Computed values

Crystal  Space group  Method  Result
AcBaPt2Sb2  P-3m1  phonons alone in r2SCAN, at 300 K  mean free path of conduction electrons at 300 K with the r2SCAN meta-GGA 12.3 nm
AsTlZn  P63/mmc  r2SCAN  total magnetic moment per atom 0.00 μ_B/atom